Within optB86b-vdW, an antiparallel bilayer of Bi2Se3 on InSe in AbbA CbAcB stacking (sites lettered from the bottom, anions in capitals, strained to a common lattice) (remark: not checked against measurements; sensitive to the choice of valence shells) is found to have an energy relative to AbbA BaCbA stacking of -17.12 meV per unit cell and an interlayer spacing between the facing atomic planes of 2.795 Å.